Simulation summary

A surface Rh atom (bonded to 9 Rh, and to C of the adsorbate; 0.1 Å above the adsorbate-free surface's top heavy atom) beside the adsorbed product of the step SiMe3* → SiMe2* + Me* (earlier: SiMe3(NMe2) dissociates at its bond to NMe2) on bare Rh(111) surface (at a coverage of 1.01/nm²) was studied in r2SCAN ΔSCF on r2SCAN+rVV10 geometries (remark: its lab check passed, but had no case like this; the product may have lower forms), where its binding energy of the Rh 3d5/2 photoemission line (zero at the Fermi level, calibrated using one measured line) equals 307.12 eV, its rhodium 3d5/2 core-electron binding energy shift (ΔCEBE) from the same level in the substrate equals -0.10 eV, its Rh 3d5/2 initial-state shift vs. the substrate line equals -0.33 eV and its ΔBE_final(Rh 3d5/2) vs. substrate peak equals 0.23 eV.